First-principles data

| formula | space group | case | method | remark | result |
|---|---|---|---|---|---|
| BaAu2O4 | I41/a, tetragonal | - | r²SCAN+D3(BJ)-ATM | - | enthalpy of formation -1.24 eV atom⁻¹ |
| Zr6InGa | Pm-3 | - | SevenNet-l3i5 (machine-learned potential) | without LO-TO splitting | highest optical phonon frequency at Γ 169 cm-1 |
| SnGe3O4 | P1 | +1.5% biaxial strain in the (001) plane | HSE | - | calculated band gap 2.36 eV |
| TaTiNbAu | P4mm | - | GGA-PBEsol | - | Θ_D (elastic) 275.7 K |
| La2Ni2Zn | Immm, orthorhombic | - | HSE | doubtful: it includes the strain energy of another functional's geometry | enthalpy of formation -0.34 eV atom⁻¹ |
| Y6Al2N | Fm-3m, cubic | - | r²SCAN | - | mean atomic volume 24.6 A^3/atom |
| KTlPb2Br6 | R3 | on the lattice of KTlSn2Br6 | r²SCAN | - | lowest Γ-point phonon frequency excluding acoustic modes (imaginary reported as negative) 32.83 cm-1 |
| B2Cl3I3 | Pm | at 3 GPa | LDA | - | calculated band gap 2.27 eV |
| WTi | P42/mmc, tetragonal | - | GGA-PBEsol | - | DOS within ~0.2 eV of E_F 1.076 states/eV per atom |
| CaLa2SnO6 | R3, rhombohedral | - | r²SCAN | - | hole effective mass m_h* harmonically averaged over directions 1.433 m₀; isotropic shear modulus μ (Hill approximation) 54.13 GPa; VRH Young's modulus 138.8 GPa; single-crystal elastic constant C11 237.7 GPa; single-crystal elastic constant C12 115.9 GPa |
| Mg2Zn2CdS2Te3 | Cm | - | evGW0@r²SCAN | - | calculated band gap 2.41 eV |
| Ti2VCu | P42/mmc | - | r²SCAN | - | DOS within ~0.2 eV of E_F 0.834 states/eV per atom |
| rock-salt calcia | - | ε_biax = +1% in the (110) plane | GGA-PBEsol | - | ΔE vs. the undeformed cell 1.843 meV per atom; avg. in-plane stress (+ = tension) 2.406 GPa |
| CuGaC4P2N2 | Cmm2, orthorhombic | - | r²SCAN | - | mean P NN distance 1.544 Å |
| NaRa2O6Br | Fm-3m, cubic | - | LAK | - | mean atomic volume 14.9 A^3/atom |
| Al3PAs2 | I-4m2 | - | LDA | doubtful | effective mass of electrons 0.31 m₀ |